Calculated properties

With r2SCAN shifted to the HSE06 gap, we obtain for O12Pb4TiZr3 (#6) a refractive index at 589 nm (at 43° from a) of 2.38, a refractive index at 589 nm (along b) of 2.42 and a refractive index at 589 nm (at 44° from c) of 2.43. Calculations on Cs2Ag(CO3)2 (C2/m) with DFT-HSE06 yield a sizes of the largest moments within atomic spheres (Ag) of 0.43 μB.